DFT results

compound  system  method  remark  result
clean (100)-oriented TiN surface  MoF6 adsorbed on a full inhibitor layer of butylphosphonic acid (bound by BuPO3H2 → PC4H10O3* + ½ H2; 5.6 per nm²), 1.78 nm² cell, gas at 10 Pa  transition-state theory on rev-vdW-DF2//r2SCAN+rVV10  not checked against measurements; the adsorbed precursor is ionized, so this holds only at about one per cell; with estimated vibrations  log10 of the equilibrium fractional coverage by the intact molecule at 400 °C, ignoring reactions -5.1
amorphous Si3N4 with 4.3 NH2 and 4.3 NH per nm²  dicarbonyl(cyclopentadienyl)(ethyl)ruthenium adsorbed on a full inhibitor layer of acetylacetone (enol) (bound by Hacac + NH2* → C5H7O2* + NH3; 3.4 per nm²), less one molecule per cell,, 1.16 nm² cell, gas at 10 Pa  transition-state theory on rev-vdW-DF2//r2SCAN+rVV10  not checked against measurements; one patch of a glass that a learned potential made; the slab has a lower form; with estimated vibrations  log10 of the equilibrium fractional coverage by the intact molecule at 250 °C, ignoring reactions -7.3
methylated amorphous SiO2 with 2.8 Si-CH3/nm² and 1.4 OH/nm² (model of SiOCH)  dichlorodimethylsilane adsorbed, 1.45 nm² cell, gas at 10 Pa  transition-state theory on r2SCAN+rVV10  not checked against measurements; one patch of a glass that a learned potential made; the slab may have a lower form  log10 of the equilibrium fractional coverage by the intact molecule at 250 °C, ignoring reactions -7.4
clean W(110) surface  HfCl4 adsorbed on a full inhibitor layer of 1-hexene (bound by BuCHCH2 → C6H11* + ½ H2; 3.4 per nm²), 1.48 nm² cell, gas at 10 Pa  transition-state theory on optB88-vdW//r2SCAN+rVV10  not checked against measurements; with estimated vibrations  log10 of the equilibrium fractional coverage by the intact molecule at 250 °C, ignoring reactions -7.1
bare Pt(111)  HfCl4 adsorbed on a full inhibitor layer of ethanol (bound by EtOH → C2H5O* + ½ H2; 4.2 per nm²), 1.67 nm² cell, gas at 10 Pa  transition-state theory on r2SCAN+rVV10  not checked against measurements; the reference layer relaxed to a lower form; with estimated vibrations  log10 of the equilibrium fractional coverage by the intact molecule at 250 °C, ignoring reactions 0.0
amorphous Al2O3 with 7.2 OH per nm²  pyridine adsorbed, 1.11 nm² cell, gas at 10 Pa  transition-state theory on rev-vdW-DF2//r2SCAN+rVV10  not checked against measurements; includes a surface proton's move; one patch of a glass that a learned potential made; the slab has a lower form  log10 of the equilibrium fractional coverage by the intact molecule at 250 °C, ignoring reactions -1.2
Cu2O(100) with 5.6 bridging OH per nm² (a model of copper's native oxide)  trimethylaluminium adsorbed, 1.43 nm² cell, gas at 10 Pa  transition-state theory on optB88-vdW//r2SCAN+rVV10  not checked against measurements  log10 of the equilibrium fractional coverage by the intact molecule at 250 °C, ignoring reactions -1.8
a-WO3 surface (4.1 OH nm⁻²) representing the native oxide of tungsten  tricarbonyl(trimethylenemethane)ruthenium adsorbed on a full inhibitor layer of (dimethylamino)trimethylsilane (bound by SiMe3(NMe2) + H* → SiC3H9* + C2H7N; 2.7 per nm²), 1.46 nm² cell, gas at 10 Pa  transition-state theory on ωB97M-V//r2SCAN+rVV10  not checked against measurements; one patch of a glass that a learned potential made; with estimated vibrations  log10 of the equilibrium fractional coverage by the intact molecule at 250 °C, ignoring reactions -9.6
amorphous HfO2 with 6.7×10¹⁴ OH/cm²  bis(cyclopentadienyl)dimethylhafnium adsorbed on a full inhibitor layer of aniline (bound by aniline + OH* → C6H6N* + H2O; 4.2 per nm²), 1.19 nm² cell, gas at 10 Pa  transition-state theory on HSE06-D3(BJ)//r2SCAN+rVV10  not checked against measurements; one patch of a glass that a learned potential made; with estimated vibrations  log10 of the equilibrium fractional coverage by the intact molecule at 250 °C, ignoring reactions -7.9
amorphous Ta2O5 with 4.7×10¹⁴ OH/cm²  tetrakis(dimethylamido)hafnium adsorbed on a full inhibitor layer of butanethiol (bound by BuSH + OH* → C4H9S* + H2O; 3.1 per nm²), less one molecule per cell,, 1.27 nm² cell, gas at 10 Pa  transition-state theory on ωB97M-V//r2SCAN+rVV10  not checked against measurements; one patch of a glass that a learned potential made; the slab has a lower form; with estimated vibrations  log10 of the equilibrium fractional coverage by the intact molecule at 250 °C, ignoring reactions -4.1
hydroxylated monoclinic ZrO2(-111), with 4.5 bridging OH per nm²  MoO2Cl2 adsorbed on a full inhibitor layer of butylphosphonic acid (bound by BuPO3H2 + OH* → PC4H10O3* + H2O; 4.5 per nm²), less one molecule per cell,, 1.33 nm² cell, gas at 10 Pa  transition-state theory on rev-vdW-DF2//r2SCAN+rVV10  not checked against measurements; the reference layer relaxed to a lower form; with estimated vibrations  log10 of the equilibrium fractional coverage by the intact molecule at 400 °C, ignoring reactions -11.1
clean Mo(110) surface  H2 adsorbed on a full inhibitor layer of methoxytrimethylsilane (bound by SiMe3(OMe) → SiC4H11O* + ½ H2; 2.6 per nm²), 1.54 nm² cell, gas at 10 Pa  transition-state theory on rev-vdW-DF2//r2SCAN+rVV10  r2SCAN+rVV10 missed its lab check on layers' densities and losses; the adsorbed molecule has a nearly broken bond  log10 of the equilibrium fractional coverage by the intact molecule at 250 °C, ignoring reactions -6.0